According to r²SCAN+rVV10, LiZnN (110) with a LaLuO<sub>3</sub> (001) overlayer has a work of separation per unit area of 1.97 J/m^2, a minimum distance across the interface d<sub>min</sub> of 1.81 Å and an interface dipole (ID) of -0.48 eV. According to r²SCAN+rVV10, Sb<sub>2</sub>AsS<sub>2</sub> (20-1) with a SiGe (110) overlayer has a work of separation per unit area of 0.75 J/m^2, a minimum distance across the interface d<sub>min</sub> of 2.16 Å and an interface dipole (ID) of 0.47 eV. At the r²SCAN+rVV10 level, Ta<sub>2</sub>B (001) with a Mo<sub>2</sub>N (001) overlayer shows a work of separation per unit area of 4.68 J/m^2, a minimum distance across the interface d<sub>min</sub> of 2.18 Å and a contact potential difference Φ(Mo<sub>2</sub>N) − Φ(Ta<sub>2</sub>B) of -1.20 eV. According to r²SCAN+rVV10, Sr (001) on top of anti-rutile-type Ti<sub>2</sub>N (110) has an interface separation energy of 1.48 J/m^2, a work of adhesion (capped at twice the metal surface energy) of 0.84 J/m^2, an equilibrium wetting angle θ<sub>eq</sub> of 0 ° and an interfacial distance of 2.19 Å. According to r²SCAN+rVV10, R3c BiFeO3(11-20) on P-4m2 Si3Ge(112) [diamond structure (110)] has a work of separation per unit area of 2.54 J/m^2, a minimum distance across the interface d<sub>min</sub> of 1.65 Å and an interface dipole (ID) of -0.28 eV. According to r²SCAN+rVV10, V<sub>2</sub>B<sub>3</sub> (111) with a Pr (0001) overlayer has a work of separation per unit area of 3.27 J/m^2, a minimum distance across the interface d<sub>min</sub> of 2.60 Å and a contact potential difference Φ(Pr) − Φ(V<sub>2</sub>B<sub>3</sub>) of -1.45 eV. At the r²SCAN+rVV10 level, MgSiAs<sub>2</sub> (110) with a ZnSe (110) overlayer, lattice match 2 shows a work of separation per unit interface area of 0.60 J/m^2, a closest atomic contact across the interface of 2.35 Å and an interfacial dipole step Δ<sub>dip</sub> of 0.12 eV. At the r²SCAN+rVV10 level, HoAuSn (110) with a TiAl (110) overlayer (remark: this method failed a lab check: work of separation) shows a work of separation per unit area of 2.23 J/m^2. According to r²SCAN+rVV10, hexagonal CdSe (10-10) with a SrSn (010) overlayer (remark: this method failed a lab check: work of separation) has a work of separation per unit area of 0.88 J/m^2. According to r²SCAN+rVV10, Cr<sub>2</sub>AlC (0001) with a HfRu (100) overlayer has a work of separation per unit area of 4.72 J/m^2, a minimum distance across the interface d<sub>min</sub> of 2.36 Å and a contact potential difference Φ(HfRu) − Φ(Cr<sub>2</sub>AlC) of -0.54 eV. According to r²SCAN+rVV10, BL ThTe<sub>3</sub> (remark: this method failed a lab check: work of separation) has a separation energy per unit area of 0.29 J/m^2. According to r²SCAN+rVV10, SrWO<sub>4</sub> (112) with a Sr<sub>2</sub>NI (0001) overlayer has a work of separation per unit area of 0.24 J/m^2, a minimum distance across the interface d<sub>min</sub> of 3.34 Å and an interface dipole (ID) of -0.24 eV. At the r²SCAN+rVV10 level, P6/mmm TiB2(10-12) on Pmn21 AgCd2GaS4(100) (remark: this method failed a lab check: work of separation) shows a work of separation per unit area of 2.37 J/m^2. According to r²SCAN+rVV10, Ta (110) on top of CuAl2-type Ta<sub>2</sub>Si (101) has an interface separation energy of 4.70 J/m^2, a work of adhesion (capped at twice the metal surface energy) of 4.70 J/m^2, an equilibrium wetting angle θ<sub>eq</sub> of 50 ° and an interfacial distance of 1.99 Å. At the r²SCAN+rVV10 level, P6/mmm SrPd5(0001) on Fdd2 PdF4(100) (remark: this method failed a lab check: work of separation) shows a work of separation per unit area of 2.42 J/m^2. According to r²SCAN+rVV10, SnO (001) with a ScNiSb (100) overlayer has a work of separation per unit area of 0.98 J/m^2, a minimum distance across the interface d<sub>min</sub> of 2.52 Å and an interface dipole (ID) of -0.11 eV. According to r²SCAN+rVV10, SiC (110) [F-43m] with a TaSb<sub>2</sub> (20-1) overlayer (remark: this method failed a lab check: work of separation) has a work of separation per unit area of 1.80 J/m^2. At the r²SCAN+rVV10 level, SiGe (110) with an YSi (111) overlayer (remark: this method failed a lab check: work of separation) shows a work of separation per unit area of 2.21 J/m^2. At the r²SCAN+rVV10 level, CaHCl (001) with a CuAlSe<sub>2</sub> (110) overlayer shows a work of separation per unit area of 0.24 J/m^2, a minimum distance across the interface d<sub>min</sub> of 2.40 Å and an interface dipole (ID) of 0.37 eV. According to r²SCAN+rVV10, Cmcm NiB(010) on P4/mmm FePd(001) has a work of separation per unit area of 3.83 J/m^2, a minimum distance across the interface d<sub>min</sub> of 2.12 Å and a contact potential difference Φ(NiB) − Φ(FePd) of 0.63 eV. According to r²SCAN+rVV10, P63mc ZnO(0001)A on Cccm SrGa2Te4(010) has a work of separation per unit area of 1.05 J/m^2, a minimum distance across the interface d<sub>min</sub> of 2.37 Å and an interface dipole (ID) of 1.22 eV. At the r²SCAN+rVV10 level, Bi<sub>2</sub>TeO<sub>6</sub> (010) with a fcc Co (100) overlayer (remark: this method failed a lab check: work of separation) shows a work of separation per unit area of 1.83 J/m^2. At the r²SCAN+rVV10 level, Si<sub>2</sub>N<sub>2</sub>O (110) with a Gd<sub>3</sub>GaO<sub>6</sub> (110) overlayer shows a work of separation per unit area of 2.25 J/m^2, a minimum distance across the interface d<sub>min</sub> of 1.59 Å and an interface dipole (ID) of -2.24 eV. At the r²SCAN+rVV10 level, Os (0001) on top of orthorhombic perovskite-type CaTiO<sub>3</sub> (001) (remark: this method failed a lab check: a work of adhesion's change between two substrates) shows an interface separation energy of 1.27 J/m^2, a work of adhesion (capped at twice the metal surface energy) of 1.27 J/m^2 and an equilibrium wetting angle θ<sub>eq</sub> of 131 °. At the r²SCAN+rVV10 level, Fm-3m GeTe(110) on Pm-3m LaAlO3(110) shows a work of separation per unit area of 0.59 J/m^2, a minimum distance across the interface d<sub>min</sub> of 1.93 Å and an interface dipole (ID) of 0.83 eV. At the r²SCAN+rVV10 level, cubic CdS (110) with a GdAlO<sub>3</sub> (100) overlayer shows a work of separation per unit area of 0.68 J/m^2, a minimum distance across the interface d<sub>min</sub> of 2.21 Å and an interface dipole (ID) of -0.68 eV. At the r²SCAN+rVV10 level, Ti<sub>3</sub>AlN (110) with an YNi<sub>2</sub> (110) overlayer shows a work of separation per unit area of 4.43 J/m^2, a minimum distance across the interface d<sub>min</sub> of 2.46 Å and a contact potential difference Φ(YNi<sub>2</sub>) − Φ(Ti<sub>3</sub>AlN) of 0.60 eV. At the r²SCAN+rVV10 level, InGa<sub>3</sub>N<sub>4</sub> (010) [wurtzite (11-20)] with a NiSi<sub>2</sub> (110) overlayer (remark: this method failed a lab check: work of separation) shows a work of separation per unit area of 1.68 J/m^2. According to r²SCAN+rVV10, SnTe (110) with a zinc-blende BN (110) overlayer has a work of separation per unit area of 0.37 J/m^2, a minimum distance across the interface d<sub>min</sub> of 2.95 Å and an interface dipole (ID) of 0.24 eV. According to r²SCAN+rVV10, P63/mmc Nb4AlC3(0001) on Pmmn Cu3Al(001) has a work of separation per unit area of 3.91 J/m^2, a minimum distance across the interface d<sub>min</sub> of 2.49 Å and a contact potential difference Φ(Nb<sub>4</sub>AlC<sub>3</sub>) − Φ(Cu<sub>3</sub>Al) of -0.23 eV. At the r²SCAN+rVV10 level, BeTe (110) with an Ag (110) overlayer (remark: this method failed a lab check: work of separation) shows a work of separation per unit area of 0.77 J/m^2. According to r²SCAN+rVV10, LaSn<sub>3</sub> (110) with a VRh<sub>3</sub> (110) overlayer has a work of separation per unit area of 3.76 J/m^2, a minimum distance across the interface d<sub>min</sub> of 2.56 Å and a contact potential difference Φ(VRh<sub>3</sub>) − Φ(LaSn<sub>3</sub>) of -0.08 eV.